First-principles data

* Zn$_{3}$MgS$_{2}$Se$_{2}$ (P3m1), point defect Ag$_\text{Zn}$ (site 4 of 6), 1 out of 18: AM05 (remark: doubtful) net magnetic moment of the simulation cell (spin only) 0.270 μ_B, maximum atom-resolved spin moment 0.040 μ_B
* Mg$_{2}$KRbH$_{6}$ (P4/mmm), neutral point defect Vac$_\text{H}$ (site 2 of 3), 40-site supercell: rSCAN net magnetic moment of the simulation cell (spin only) 1 μ_B, maximum atom-resolved spin moment 0.035 μ_B
* PbGeI$_{4}$ (C2/m), point defect Al$_\text{Pb}$, Al doping level: 16.7%: r2SCAN+rVV10 net magnetic moment of the simulation cell (spin only) 1 μ_B, maximum atom-resolved spin moment 0.445 μ_B
* Bi$_{2}$ZnF$_{12}$, point defect O$_\text{F}$ (site 2 of 6) in a sheet, O doping level: 2.78%: PBEsol net magnetic moment of the simulation cell (spin only) 1 μ_B, maximum atom-resolved spin moment 0.821 μ_B
* Cs$_{2}$SbOF$_{5}$ (I4mm), neutral point defect Vac$_\text{F}$ (3-fold site), 36-site supercell: r2SCAN net magnetic moment of the simulation cell (spin only) 1 μ_B, maximum atom-resolved spin moment 0.314 μ_B
* B1 PbS, neutral point defect Pb$_\text{i}$, 32-site supercell: r2SCAN (remark: doubtful) net magnetic moment of the simulation cell (spin only) 0.426 μ_B, maximum atom-resolved spin moment 0.043 μ_B
* Li2LaBiSe4 (P2/m), neutral La vacancy, 32-atom cell: AM05 net magnetic moment of the simulation cell (spin only) 0.985 μ_B, maximum atom-resolved spin moment 0.185 μ_B
* Ba2ZnO3 (C2/c), C substituting for O (site 1 of 4), 1 in 12: r2SCAN+D3(BJ)-ATM net magnetic moment of the simulation cell (spin only) 2 μ_B, maximum atom-resolved spin moment 1.034 μ_B